DFT results

formula & symmetry & theory & onset of direct absorption at 1 per μm [eV] & theoretical onset above band gap [eV] & onset of direct absorption at 10 per μm [eV] & direct absorption at 589 nm [per μm] & efficiency of an ideal solar cell 0.5 μm thick by direct absorption [%] \\
\hline
trigonal KCsSeO$_3$ & P$\bar{3}$m1 & r2SCAN shifted to the HSE06 gap & 5.77 & 0.18 & 5.81 & 0.00 & 0.0 \\